Calculated properties

monoclinic CsDy<sub>5</sub>S<sub>8</sub> (C2/m), start: r²SCAN by GW (G₀W₀@r2SCAN) (remark: 4f levels left out) -> calculated energy band gap 3.70 eV
orthorhombic ScZr<sub>2</sub>Sn (Cmcm) by DFT-r2SCAN -> bulk modulus B 82 GPa